{"compound": "half-Heusler HfPdSn", "method": "HSEsol", "calculated energy gap [eV]": 0.60}
{"compound": "monoclinic copper(II) fluoride", "method": "r2SCANh", "calculated lowest direct bandgap [eV]": 3.48}